DFT results

HSE06-D3(BJ)//r2SCAN+rVV10 predicts that the etch step (*NH)2(*O)Si(OH) + HF(g) + HF(g) → (*NH)2(*O)SiF + HF(g) + H2O(g) (HF replacing OH, with a second HF as the proton's relay) on amorphous Si2N2O surface with 1.7 NH2/nm², 3.4 OH/nm² and 3.4 NH/nm² (attack on the 1.62 Å bond of the Si with pre-reaction bonds to O (1.62, 1.66 Å) and N (1.70, 1.73 Å), in a cell of 1.18 nm²) (remark: one patch of a glass that a learned potential made; one site of one small amorphous model; the saddle covers only a later part of the step; the surface is metastable, as it has a lower form) has a calculated gap of the thin slab with its surface states (at the transition state) of 5.16 eV.
scalar-relativistic r2SCAN gives the N–Ag pair (neutral atoms, isolated) (μ < 0 if Ag is δ−, lowest-energy electronic solution found) a dipole moment (0.15 Å apart) of -0.47 D, a dipole moment (0.2 Å apart) of -1.18 D, a dipole moment (0.25 Å apart) of -1.04 D, a dipole moment (0.3 Å apart) of 1.43 D, a dipole moment (0.35 Å apart) of 1.06 D and a dipole moment (0.4 Å apart) of 0.43 D.
r2SCAN+rVV10 gives wurtzite AlN alloyed with Lu at 16.7% of the cation sites (film orientation (0001), -1% biaxial strain, Al40Lu8N48 simulation cell, one quasi-random structure) (remark: not checked against measurements) a static permittivity perpendicular to c (at fixed strain) of 8.47 and a static permittivity along c (at fixed strain) of 10.34.
harmonic transition-state theory on RPBE//rev-vdW-DF2 gives the surface dissociation step CH3OH* + * → CH3O* + H* on N/Ti-terminated TiN(100) a log10 of the forward rate constant in s⁻¹ (200 °C) of 9.0, a log10 of the forward rate constant in s⁻¹ (300 °C) of 9.6, a log10 of the forward rate constant in s⁻¹ (400 °C) of 10.0, a log10 of the backward rate constant in s⁻¹ (300 °C, per site at unit coverages) of 5.4 and a log10 of the reaction probability per collision from the gas (300 °C) of -6.0.